Compound, Space group, Method, Result
Hf4BN3, Pm-3m, "the Boltzmann equation for a metal (on r²SCAN's electron-phonon coupling, with PBEsol's spin-orbit correction)", "electron mean free path λ at room temperature (r2SCAN, with any SOC correction) 6.3 nm; r2SCAN electron-phonon resistivity at room temperature, SOC-corrected where applicable 22.55 micro-ohm cm; 300 K resistivity of 8-nm-wide square nanowires from r2SCAN, corrected for spin-orbit interaction where applicable 33.5 micro-ohm cm; τ_Drude (300 K, r2SCAN, SOC-corrected where applicable) 6.8 fs; ratio of the resistivity along the least conductive direction to that along the most conductive 1.00; ρ_ph(300 K) along the most conductive axis 22.55 micro-ohm cm"
NbHf2Te2, I4/mmm, "the Boltzmann equation for a metal (on r²SCAN's electron-phonon coupling, with PBEsol's spin-orbit correction)", "electron mean free path λ at room temperature (r2SCAN, with any SOC correction) 5.6 nm; r2SCAN electron-phonon resistivity at room temperature, SOC-corrected where applicable 41.63 micro-ohm cm; 300 K resistivity of 8-nm-wide square nanowires from r2SCAN, corrected for spin-orbit interaction where applicable 43.9 micro-ohm cm; τ_Drude (300 K, r2SCAN, SOC-corrected where applicable) 10.2 fs; ratio of the resistivity along the least conductive direction to that along the most conductive 6.58; ρ_ph(300 K) along the most conductive axis 29.86 micro-ohm cm"
Ti3TaGe2C2, P3m1, "the Boltzmann equation for a metal (on r²SCAN's electron-phonon coupling, with PBEsol's spin-orbit correction)", "electron mean free path λ at room temperature (r2SCAN, with any SOC correction) 7.1 nm; r2SCAN electron-phonon resistivity at room temperature, SOC-corrected where applicable 19.02 micro-ohm cm; 300 K resistivity of 8-nm-wide square nanowires from r2SCAN, corrected for spin-orbit interaction where applicable 25.7 micro-ohm cm; electron mean free time in the Drude model at room temperature 11.19 fs; resistivity anisotropy ρ_max/ρ_min (r2SCAN, with any spin-orbit correction) 2.02; ρ_ph(300 K) along the best-conducting direction (r2SCAN, SOC-corrected where applicable) 15.81 micro-ohm cm"
Nb9Mo7, Pm-3m, "phonons alone in r²SCAN, at 300 K", "electron mean free path λ at room temperature (r2SCAN, with any SOC correction) 12.6 nm; resistivity due to electron-phonon scattering at room temperature 5.67 micro-ohm cm"
CaScRh2, P4/mmm, "phonons alone in r²SCAN, at 300 K", "electron mean free path λ at room temperature (r2SCAN, with any SOC correction) 37.6 nm; r2SCAN electron-phonon resistivity at room temperature, SOC-corrected where applicable 3.47 micro-ohm cm"
Nb2MoRu, Fm-3m, "phonons alone in r²SCAN, at 300 K", "electron mean free path λ at room temperature (r2SCAN, with any SOC correction) 16.7 nm; r2SCAN electron-phonon resistivity at room temperature, SOC-corrected where applicable 11.35 micro-ohm cm"
Zr4N, Cmce, "phonons alone in r²SCAN, at 300 K", "electron mean free path λ at room temperature (r2SCAN, with any SOC correction) 5.8 nm; resistivity due to electron-phonon scattering at room temperature 52.21 micro-ohm cm"
Pd7Tl, Fm-3m, "the Boltzmann equation for a metal (on r²SCAN's electron-phonon coupling, with PBEsol's spin-orbit correction)", "electron mean free path λ at room temperature (r2SCAN, with any SOC correction) 6.0 nm; r2SCAN electron-phonon resistivity at room temperature, SOC-corrected where applicable 22.44 micro-ohm cm; 300 K resistivity of 8-nm-wide square nanowires from r2SCAN, corrected for spin-orbit interaction where applicable 35.2 micro-ohm cm; τ_Drude (300 K, r2SCAN, SOC-corrected where applicable) 13.8 fs; resistivity anisotropy ρ_max/ρ_min (r2SCAN, with any spin-orbit correction) 1.00; ρ_ph(300 K) along the best-conducting direction (r2SCAN, SOC-corrected where applicable) 22.44 micro-ohm cm"
Rh4LaBa, F-43m, "phonons alone in r²SCAN, at 300 K", "electron mean free path λ at room temperature (r2SCAN, with any SOC correction) 4.3 nm; resistivity due to electron-phonon scattering at room temperature 36.86 micro-ohm cm"
AlPa3, I4/mmm, "the Boltzmann equation for a metal (on r²SCAN's electron-phonon coupling, with PBEsol's spin-orbit correction)", "electron mean free path λ at room temperature (r2SCAN, with any SOC correction) 4.5 nm; r2SCAN electron-phonon resistivity at room temperature, SOC-corrected where applicable 27.50 micro-ohm cm; 300 K resistivity of 8-nm-wide square nanowires from r2SCAN, corrected for spin-orbit interaction where applicable 36.2 micro-ohm cm; electron mean free time in the Drude model at room temperature 10.6 fs; resistivity anisotropy ρ_max/ρ_min (r2SCAN, with any spin-orbit correction) 1.58; ρ_ph(300 K) along the best-conducting direction (r2SCAN, SOC-corrected where applicable) 24.14 micro-ohm cm"
Ba4AsSBr2, P2/m, "phonons alone in r²SCAN, at 300 K", "electron mean free path λ at room temperature (r2SCAN, with any SOC correction) 10.0 nm; resistivity due to electron-phonon scattering at room temperature 37.65 micro-ohm cm"
YHfGa6, P4/mmm, "the Boltzmann equation for a metal (on r²SCAN's electron-phonon coupling, with PBEsol's spin-orbit correction)", "electron mean free path λ at room temperature (r2SCAN, with any SOC correction) 9.2 nm; r2SCAN electron-phonon resistivity at room temperature, SOC-corrected where applicable 17.72 micro-ohm cm; 300 K resistivity of 8-nm-wide square nanowires from r2SCAN, corrected for spin-orbit interaction where applicable 36.2 micro-ohm cm; τ_Drude (300 K, r2SCAN, SOC-corrected where applicable) 8.5 fs; ratio of the resistivity along the least conductive direction to that along the most conductive 1.05; ρ_ph(300 K) along the most conductive axis 17.20 micro-ohm cm"
Ni2YGe3, I4/mmm, "phonons alone in r²SCAN, at 300 K", "electron mean free path λ at room temperature (r2SCAN, with any SOC correction) 4.7 nm; resistivity due to electron-phonon scattering at room temperature 31.08 micro-ohm cm"
Al3Zr12Hf, P4/mmm, "the Boltzmann equation for a metal (on r²SCAN's electron-phonon coupling, with PBEsol's spin-orbit correction)", "electron mean free path λ at room temperature (r2SCAN, with any SOC correction) 1.8 nm; r2SCAN electron-phonon resistivity at room temperature, SOC-corrected where applicable 113.86 micro-ohm cm; 300 K resistivity of 8-nm-wide square nanowires from r2SCAN, corrected for spin-orbit interaction where applicable 115.7 micro-ohm cm; electron mean free time in the Drude model at room temperature 5.66 fs; resistivity anisotropy ρ_max/ρ_min (r2SCAN, with any spin-orbit correction) 1.63; ρ_ph(300 K) along the best-conducting direction (r2SCAN, SOC-corrected where applicable) 99.14 micro-ohm cm"
Ti6Ge5, Ibam, "phonons alone in r²SCAN, at 300 K", "electron mean free path λ at room temperature (r2SCAN, with any SOC correction) 1.5 nm; r2SCAN electron-phonon resistivity at room temperature, SOC-corrected where applicable 175.29 micro-ohm cm"
Ti2Hf2N3, C2/m, "the Boltzmann equation for a metal (on r²SCAN's electron-phonon coupling, with PBEsol's spin-orbit correction)", "electron mean free path λ at room temperature (r2SCAN, with any SOC correction) 4.7 nm; resistivity due to electron-phonon scattering at room temperature 35.28 micro-ohm cm; 300 K resistivity of 8-nm-wide square nanowires from r2SCAN, corrected for spin-orbit interaction where applicable 42.1 micro-ohm cm; τ_Drude (300 K, r2SCAN, SOC-corrected where applicable) 10.2 fs; resistivity anisotropy ρ_max/ρ_min (r2SCAN, with any spin-orbit correction) 1.68; ρ_ph(300 K) along the best-conducting direction (r2SCAN, SOC-corrected where applicable) 27.99 micro-ohm cm"
Rh4GeSb3, Pm, "the Boltzmann equation for a metal (on r²SCAN's electron-phonon coupling, with PBEsol's spin-orbit correction)", "electron mean free path λ at room temperature (r2SCAN, with any SOC correction) 7.5 nm; r2SCAN electron-phonon resistivity at room temperature, SOC-corrected where applicable 44.22 micro-ohm cm; 300 K resistivity of 8-nm-wide square nanowires from r2SCAN, corrected for spin-orbit interaction where applicable 44.4 micro-ohm cm; τ_Drude (300 K, r2SCAN, SOC-corrected where applicable) 10.9 fs; ratio of the resistivity along the least conductive direction to that along the most conductive 2.75; ρ_ph(300 K) along the most conductive axis 27.24 micro-ohm cm"
Y3C2, P-3m1, "phonons alone in r²SCAN, at 300 K", "electron mean free path λ at room temperature (r2SCAN, with any SOC correction) 9.7 nm; r2SCAN electron-phonon resistivity at room temperature, SOC-corrected where applicable 42.19 micro-ohm cm"
La4B2N5, C2/m, "phonons alone in r²SCAN, at 300 K", "electron mean free path λ at room temperature (r2SCAN, with any SOC correction) 10.0 nm; resistivity due to electron-phonon scattering at room temperature 57.64 micro-ohm cm"
NiW2B2, Immm, "the Boltzmann equation for a metal (on r²SCAN's electron-phonon coupling, with PBEsol's spin-orbit correction)", "electron mean free path λ at room temperature (r2SCAN, with any SOC correction) 8.1 nm; r2SCAN electron-phonon resistivity at room temperature, SOC-corrected where applicable 40.01 micro-ohm cm; 300 K resistivity of 8-nm-wide square nanowires from r2SCAN, corrected for spin-orbit interaction where applicable 65.5 micro-ohm cm; τ_Drude (300 K, r2SCAN, SOC-corrected where applicable) 21.6 fs; ratio of the resistivity along the least conductive direction to that along the most conductive 1.44; ρ_ph(300 K) along the most conductive axis 35.04 micro-ohm cm"
Bi2Y3Te, I4/mmm, "the Boltzmann equation for a metal (on r²SCAN's electron-phonon coupling, with PBEsol's spin-orbit correction)", "electron mean free path λ at room temperature (r2SCAN, with any SOC correction) 10.0 nm; r2SCAN electron-phonon resistivity at room temperature, SOC-corrected where applicable 27.23 micro-ohm cm; 300 K resistivity of 8-nm-wide square nanowires from r2SCAN, corrected for spin-orbit interaction where applicable 45.7 micro-ohm cm; τ_Drude (300 K, r2SCAN, SOC-corrected where applicable) 13.1 fs; resistivity anisotropy ρ_max/ρ_min (r2SCAN, with any spin-orbit correction) 1.06; ρ_ph(300 K) along the best-conducting direction (r2SCAN, SOC-corrected where applicable) 26.13 micro-ohm cm"
InTi3C2 MAX phase, -, "phonons alone in r²SCAN, at 300 K", "electron mean free path λ at room temperature (r2SCAN, with any SOC correction) 14.4 nm; r2SCAN electron-phonon resistivity at room temperature, SOC-corrected where applicable 14.20 micro-ohm cm"
V2TaC, Cmcm, "the Boltzmann equation for a metal (on r²SCAN's electron-phonon coupling, with PBEsol's spin-orbit correction)", "electron mean free path λ at room temperature (r2SCAN, with any SOC correction) 10.4 nm; resistivity due to electron-phonon scattering at room temperature 15.23 micro-ohm cm; 300 K resistivity of 8-nm-wide square nanowires from r2SCAN, corrected for spin-orbit interaction where applicable 35.0 micro-ohm cm; τ_Drude (300 K, r2SCAN, SOC-corrected where applicable) 21.1 fs; resistivity anisotropy ρ_max/ρ_min (r2SCAN, with any spin-orbit correction) 1.05; ρ_ph(300 K) along the best-conducting direction (r2SCAN, SOC-corrected where applicable) 14.83 micro-ohm cm"
NiCuCa2N2, Pmmm, "phonons alone in r²SCAN, at 300 K", "electron mean free path λ at room temperature (r2SCAN, with any SOC correction) 65.4 nm; resistivity due to electron-phonon scattering at room temperature 3.87 micro-ohm cm"
Sc5AsS5, C2/m, "phonons alone in r²SCAN, at 300 K", "electron mean free path λ at room temperature (r2SCAN, with any SOC correction) 8.7 nm; r2SCAN electron-phonon resistivity at room temperature, SOC-corrected where applicable 25.67 micro-ohm cm"
Ti2GaSi3, Amm2, "phonons alone in r²SCAN, at 300 K", "electron mean free path λ at room temperature (r2SCAN, with any SOC correction) 12.3 nm; resistivity due to electron-phonon scattering at room temperature 18.52 micro-ohm cm"
CuNbSi2, P4/nmm, "phonons alone in r²SCAN, at 300 K", "electron mean free path λ at room temperature (r2SCAN, with any SOC correction) 19.3 nm; resistivity due to electron-phonon scattering at room temperature 26.40 micro-ohm cm"
InNa, Fd-3m, "phonons alone in r²SCAN, at 300 K", "electron mean free path λ at room temperature (r2SCAN, with any SOC correction) 19.7 nm; r2SCAN electron-phonon resistivity at room temperature, SOC-corrected where applicable 27.50 micro-ohm cm"
AlY5S4, I4/m, "phonons alone in r²SCAN, at 300 K", "electron mean free path λ at room temperature (r2SCAN, with any SOC correction) 8.6 nm; r2SCAN electron-phonon resistivity at room temperature, SOC-corrected where applicable 27.59 micro-ohm cm"
Al2CuTi3N, Fd-3m, "phonons alone in r²SCAN, at 300 K", "electron mean free path λ at room temperature (r2SCAN, with any SOC correction) 2.6 nm; r2SCAN electron-phonon resistivity at room temperature, SOC-corrected where applicable 170.41 micro-ohm cm"
PrZnGa3, I4mm, "phonons alone in r²SCAN, at 300 K", "electron mean free path λ at room temperature (r2SCAN, with any SOC correction) 12.2 nm; r2SCAN electron-phonon resistivity at room temperature, SOC-corrected where applicable 22.05 micro-ohm cm"
InCd2Pd5, I4/mmm, "phonons alone in r²SCAN, at 300 K", "electron mean free path λ at room temperature (r2SCAN, with any SOC correction) 22.2 nm; r2SCAN electron-phonon resistivity at room temperature, SOC-corrected where applicable 6.30 micro-ohm cm"